Task: estimate the r2SCAN meta-GGA result for Ga1 O4 P1 in I-4.
Answer: E_f -2.31 eV/atom
As measured, Ga1 O4 P1 (trigonal, P3121) has a formation enthalpy of -1413 kJ/mol.

Task: estimate the PBE+U result for F1 Fe1 Mo1 O4 in C2/c.
Answer: largest atomic magnetic moment 3.95 μB, μ0M 0.00 T and lowest energy among non-FM spin configurations, referenced to FM -83 meV per magnetic atom